First-principles data

Crystal; System; Theory; Remark; Result
(110) face of germanium capped with hydrogen atoms; reaction SnCl2(g) + H* → SnHCl2* (insertion in a surface bond) at a surface Ge atom, 1.36 nm² surface cell; HSE06-D3(BJ)//r2SCAN+rVV10; not checked against measurements; "reactant adsorption energy (negative if bound) -0.80 eV; reaction energy ΔE, separated reactants → product -0.86 eV"
α-quartz SiO2(10-10) with 7.6 vicinal silanols per nm²; reaction O-H* + SiMe3(NMe2) → O-SiMe3* + HNMe2 (first ligand exchange), 1.31 nm² surface cell; HSE06-D3(BJ)//r2SCAN+rVV10; not checked against measurements; "reactant adsorption energy (negative if bound) -0.98 eV; energy of reaction from isolated reactants to isolated products, at the best site identified -0.93 eV"
otherwise H-covered Si(001)-2×1 with rebonded SB steps; reaction GeH3SiH3(g) → GeH3* + SiH3* (dissociative adsorption) at two neighbouring rebonded atoms at a step's foot (bare Si and bare Si), 4.73 nm² cell; rev-vdW-DF2//r2SCAN+rVV10; not checked against measurements; "reactant adsorption energy (negative if bound) -0.67 eV; energy of reaction from isolated reactants to product, at the best site identified -2.74 eV"
otherwise H-covered Si(001)-2×1, with its top two layers of Ge; reaction B2H6(g) → BH3* + BH3(g) (dissociative adsorption) at the two atoms of one dimer (bare Ge and bare Ge), 2.36 nm² cell; r2SCAN+rVV10; not checked against measurements; "reactant adsorption energy (negative if bound) -0.34 eV; energy of reaction between isolated reactants and isolated products 0.63 eV"
β-Si3N4(0001) with surface group densities of 6.0 nm⁻² for NH2 and 6.0 nm⁻² for NH; etch step (*N)2(*NH)SiBr + H2O(g) → (*N)2SiBr(OH)···*NH2 (H2O adding across the Si-N back bond (to *NH)), 1.50 nm² surface cell; HSE06-D3(BJ)//r2SCAN+rVV10 with a CCSD(T) cluster correction; not checked against measurements; E_ads of the reactant (negative if bound) -0.46 eV